{"formula": "rock-salt CdS", "sg": "Fm-3m", "case": "+1% uniaxial strain along [111]", "xc": "PBEsol+D3(BJ)", "energy relative to the unstrained structure [meV/atom]": 0.498, "σ_uniaxial (tensile > 0) [GPa]": 0.927}
{"formula": "Ga2PAs", "sg": "P3m1", "case": "+1% biaxial strain in the (0001) plane, other dimensions held", "xc": "GFN1-xTB (tight binding)", "energy relative to the unstrained structure [meV/atom]": 2.211, "average of the two in-plane principal stresses (tension taken as positive) [GPa]": 1.502}
{"formula": "MoW3O12", "sg": "Pm", "case": "+1.6% biaxial strain in the (001) plane", "xc": "optB86b-vdW", "energy relative to the unstrained structure [meV/atom]": 6.317, "average of the two in-plane principal stresses (tension taken as positive) [GPa]": 4.629}
{"formula": "trigonal Cs2PuCl6 (dicesium hexachloroplutonate)", "sg": "P-3m1, no. 164", "case": "ε_biax = +1.6% in the (11-20) plane", "xc": "PET-OMat-S (machine-learned potential)", "energy relative to the unstrained structure [meV/atom]": 0.896, "average of the two in-plane principal stresses (tension taken as positive) [GPa]": 0.250}
{"formula": "rhombohedral Ba2BiNbO6", "sg": "R-3, no. 148", "case": "ε_biax = -2% in the (0001) plane", "xc": "r²SCAN", "energy relative to the unstrained structure [meV/atom]": 9.011, "average of the two in-plane principal stresses (tension taken as positive) [GPa]": -4.562}
{"formula": "chalcostibite CuSbS2", "sg": "Pnma", "case": "+2.4% biaxial strain in the (100) plane, other dimensions held", "xc": "PBEsol", "energy relative to the unstrained structure [meV/atom]": 10.09, "average of the two in-plane principal stresses (tension taken as positive) [GPa]": 3.108}
{"formula": "tetragonal ordered Sn0.25Si0.75", "sg": "P-4m2, no. 115", "case": "+3% uniaxial deformation along [100], cell otherwise fixed", "xc": "GFN1-xTB (tight binding)", "energy relative to the unstrained structure [meV/atom]": 8.012, "σ_uniaxial (tensile > 0) [GPa]": 3.546}
{"formula": "rhombohedral ordered Sn0.1Ge0.3Si0.6", "sg": "R3m, no. 160", "case": "ε_biax = +2.4% in the (0001) plane", "xc": "LDA", "energy relative to the unstrained structure [meV/atom]": 13.18, "average of the two in-plane principal stresses (tension taken as positive) [GPa]": 3.864}